Calculations on the TiSi₂(111) surface reaction SiH₃CH₃* → SiH₂CH₃* + H* (C54 structure, Si-terminated slab, 17.6 at./nm² of preadsorbed Ti) (1.36 nm² cell) with rev-vdW-DF2 (remark: this method missed its lab check on clean surfaces' barriers; the program warned about an electronic state; an adsorbed state may be short-lived; it may split as it lands) yield an energy barrier for the surface reaction from the adsorbed initial state of 0.04 eV.
Calculations on substitutional copper (Cu_Ge) in diamond-cubic germanium (at the measured lattice, charge 0, spin 1/2, about Cs symmetry, nucleus: Cu with 4 Ge at 2.30 to 2.38 Å, part of the defect and with the most spin) with PBEsol on HSE06 geometries (remark: not checked against measurements; probably depends on the cell's size; sensitive to the k-mesh; rough, as it's sensitive to the k-mesh) yield a ⁶³Cu quadrupole coupling constant CQ of 27.7 MHz.